Simulation summary

According to HSE06 on r2SCAN geometries, an In atom (neighbours O at 1.99, 2.05, 2.10 and 2.14 Å; nearest metal In at 3.16 Å; 4.4 Å from the defect) at an O vacancy (charge +1; the missing O was bonded to 2 In and 2 Zn; nearest metals In at 2.2 Å, Zn at 2.4 Å, In at 2.5 Å, Zn at 2.6 Å and Ga at 3.7 Å) in InGaZnO₄ in a low-density amorphous state at 5.24 g/cm³ (remark: not checked against measurements; a learned potential made the glass; this method's Ga and In couplings were 30 to 70% too small in two measured radicals; the isotropic part lacks core polarization; this form is never the stable one in HSE06) has an isotropic ¹¹⁵In hyperfine coupling of 70.0 MHz, a principal ¹¹⁵In hyperfine value (smallest in size) of 67.2 MHz, a principal ¹¹⁵In hyperfine value (middle in size) of 67.7 MHz and a principal ¹¹⁵In hyperfine value (largest in size) of 75.1 MHz.